Ga₂AlN₂As (P3m1) by DFT-PBEsol → N(E) within ~0.4 eV of EF 0.152 states/eV per atom
NiO (R3̄m) by DFT-PBEsol → lattice constant a 2.923 angstrom, c 7.091 angstrom; vs observed: a = 4.18 Å (NaCl type, rhombohedrally distorted)